Calculated properties

H2O adsorbed on a full inhibitor layer of 3-hexyne (bound by hexyne → C6H9* + ½ H2; 2.7 per nm²) on bare Cu(111) surface (lateral cell area: 1.48 nm²) was studied in r2SCAN+rVV10, where its d(H_ads–Cu_surf), shortest equals 2.56 Å and its adsorbate net charge from Bader analysis equals -0.05 e.